{"compound": "CrB-type NbB (001)", "system": "7.9 Å slab", "method": "DFT (PBEsol)", "remark": "doubtful", "N(E) within ~0.2 eV of E_F [states/eV per atom]": 0.289}
{"compound": "W2AlN", "space_group": "P63/mmc", "system": "(10-10) surface, 12.3 Å film", "method": "DFT (PBEsol)", "N(E) within ~0.2 eV of E_F [states/eV per atom]": 0.511}
{"compound": "GaLi2PTe", "system": "thin (110)-oriented layer, approximately 10 Å thick, indexed in the unit cell of the ordered structure", "method": "revPBE", "remark": "doubtful", "N(E) within ~0.2 eV of E_F [states/eV per atom]": 0.268}
{"compound": "rock salt TiN (001)", "space_group": "#225", "system": "10.5 Å slab", "method": "DFT (LDA)", "N(E) within ~0.2 eV of E_F [states/eV per atom]": 0.406}
{"compound": "Zr3RuW2Si3", "space_group": "Amm2", "method": "DFT (r2SCAN)", "N(E) within ~0.2 eV of E_F [states/eV per atom]": 0.497}
{"compound": "In", "system": "thin (110)-oriented layer, around 13 angstroms thick, outermost indium swapped out for tantalum", "method": "PW91", "N(E) within ~0.2 eV of E_F [states/eV per atom]": 1.696}
{"compound": "WMo3Si8 (010)", "space_group": "#71", "system": "11.8 Å slab", "method": "DFT (r2SCAN)", "N(E) within ~0.2 eV of E_F [states/eV per atom]": 0.271}
{"compound": "SnCu2Ag (001)", "space_group": "#63", "system": "11.0 Å slab", "method": "DFT (r2SCAN)", "N(E) within ~0.2 eV of E_F [states/eV per atom]": 0.336}